Calculated properties

CrRh4 (#87) (-1% biaxial strain in the (001) plane) was studied in DFT-r2SCAN, where its total magnetic moment per atom equals 0.3 μ_B/atom.

Within r2SCAN+SOC, NaFeH3 (#194) (spins up-down-up-down) is found to have a total magnetic moment per atom of 0.0 μ_B/atom.